Simulation summary

At the r2SCAN meta-GGA level, triclinic La2(HPO3)3·2H2O in P-1 shows a 1D u_rms(La) at 298 K of 0.092 Å, a 1D u_rms(H) at 298 K of 0.205 Å, a 1D u_rms(P) at 298 K of 0.096 Å and a 1D u_rms(O) at 298 K of 0.131 Å. At the r2SCAN meta-GGA level, Gd7YO12 in I212121 (at 600 K) shows a median mean free path Λ of thermal energy carriers of 68 nm, a median group velocity v_g of the heat carriers of 2.7 km s⁻¹ and a median heat-carrier lifetime of 21 ps. According to r2SCAN meta-GGA, monoclinic BeK2O2 in P21/c has a 1D u_rms(K) at 0 K of 0.062 Å, a 1D u_rms(Be) at 0 K of 0.065 Å and a 1D u_rms(O) at 0 K of 0.072 Å. According to HSE06 with spin–orbit coupling, negative charge carriers (e⁻) in tetragonal U2Na2SiO8F2 in I41/amd (remark: The electrons are so heavy that they may hop rather than move in bands, which the calculation assumes) has a maximum PF/τ at room temperature of 7.7 ×10¹⁰ W/(m K² s), a maximum PF/τ at 600 K of 6.0 ×10¹⁰ W/(m K² s) and a maximum PF/τ at 900 K of 4.6 ×10¹⁰ W/(m K² s).